Calculated properties

We ran PBEsol on Mn1 Rb2 Te2 in #72 (-1.5% biaxial strain in the (001) plane) and found that its longest distance from Te to its first shell of neighbours is 2.714 Å and its strain normal to the (001) plane is 0.805 %.
When ordered CdSe0.5Te0.5 in #8 (-2% biaxial strain in the (001) plane) is calculated with PBEsol, the longest distance from Te to its first shell of neighbours is 2.794 Å and the strain normal to the (001) plane is 1.702 %.
When Mo4S3Te5 in Pm (+1.5% biaxial strain in the (001) plane) is calculated with PBE+D3(BJ), the longest distance from Te to its first shell of neighbours is 2.787 Å and the strain normal to the (001) plane is -1.634 %.
We ran rVV10 on Hg1 Se1 Sn1 Te1 in #6 (+1.6% biaxial strain in the (100) plane) and found that its longest distance from Te to its first shell of neighbours is 3.447 Å and its strain normal to the (100) plane is -1.496 %.
When ordered Cd0.75Hg0.25Te in #8 (+1% biaxial strain in the (100) plane) is calculated with PBEsol, the longest distance from Te to its first shell of neighbours is 2.834 Å and the strain normal to the (100) plane is -0.828 %.
We ran PBE on Mg2Cd3HgTe6 in Cm (+2% biaxial strain in the (100) plane) and found that its longest distance from Te to its first shell of neighbours is 2.900 Å and its strain normal to the (100) plane is -2.671 %.
We ran LDA on ordered Sb2Te1.5Se1.5 in #8 (-2.25% biaxial strain in the (001) plane) and found that its longest distance from Te to its first shell of neighbours is 3.319 Å and its strain normal to the (001) plane is 2.239 %.
We ran PBE+D3(BJ) on ordered GaTe0.375Se0.375S0.25 in #8 (+1.5% uniaxial strain along [010]) and found that its longest distance from Te to its first shell of neighbours is 2.664 Å and its mean transverse strain is -0.347 %.
We ran PBE on Pd3 Rb2 Te4 in #70 (+1% uniaxial strain along [100]) and found that its longest distance from Te to its first shell of neighbours is 2.656 Å and its mean transverse strain is -0.405 %.
We ran r²SCAN on Ag1 Ga1 Se1 Te1 in #8 (-0.8% uniaxial strain along [001]) and found that its longest distance from Te to its first shell of neighbours is 3.254 Å.
We ran PBE+D3(BJ) on ordered In0.75Ga0.25Te0.5Se0.5 in #8 (-0.5% uniaxial strain along [100]) and found that its longest distance from Te to its first shell of neighbours is 2.838 Å and its mean transverse strain is 0.090 %.
We ran PBE+D3(BJ) on Se5Te in C2 (-3% biaxial strain in the (010) plane) and found that its longest distance from Te to its first shell of neighbours is 2.643 Å and its strain normal to the (010) plane is 3.365 %.